Calculated properties

Q: What does r²SCAN on HSE06 geometries give for Cl_C in 3C-SiC (F-43m) (3C polytype, charge +2, spin 1/2, about Td symmetry, nucleus: C with 4 Si at 1.88 to 1.89 Å, 3.27 Å from the atom with the most spin, mean of 12 alike) (remark: the cell is far too small for this state; in a test radical the isotropic part was over 25% off the all-electron value)?
A: The isotropic ¹³C hyperfine coupling a is 2.86 MHz and the axial ¹³C hyperfine coupling b (A∥ = a + 2b) is -0.03 MHz.